Calculated properties

HSE06 run on tetragonal ordered K0.5Li0.5F (I-42d) finished: calculated band-gap energy = 8.54 eV
r²SCAN run on tetragonal Ir4SrKGe4 (P4/mmm), no spin finished: calculated band-gap energy = 0.00 eV
r2SCAN+rVV10 run on calcite-type FeBO3 (R-3c) finished: calculated band-gap energy = 1.78 eV
HSE06 run on rhombohedral magnesium tellurite (R3c) finished: calculated band-gap energy = 2.59 eV